Computed values

the reaction CH3OH* → CH3O* + H* on Ru(10-15) precovered with 1.8 (EtCp) per nm², 1.69 nm² cell / harmonic transition-state theory on r²SCAN+rVV10//rev-vdW-DF2 (remark: the same calculation in rev-vdW-DF2 missed its lab check on clean surfaces' barriers; any barrier to entering the layer is left out) / common logarithm of the reaction probability per surface collision from the gas phase at 300 °C, layer blocking not included 0.0
HCOOH* → HCO* + OH* on Mo(321) precovered with 5.4 I atoms/nm², periodic surface cell of 1.11 square nanometres / harmonic transition-state theory on optB88-vdW//rev-vdW-DF2 (remark: the same calculation in rev-vdW-DF2 missed its lab check on clean surfaces' barriers; the layer rearranges into a higher form than its reference, and a lower one may exist; any barrier to entering the layer is left out) / common logarithm of the reaction probability per surface collision from the gas phase at 300 °C, layer blocking not included -3.4